Calculated properties

LaSe (lanthanum monoselenide) [No. 225], in the unit cell of LaS | MS2 | computed energy band gap 0.00 eV [measured: unstrained LaSe (NaCl type, Fm-3m): band gap 0 eV (a metal, no gap)]
NaBiS₂ (sodium bismuth sulfide) [No. 123] | DFT (PBEsol) | mean atomic volume 22.4 Å3/atom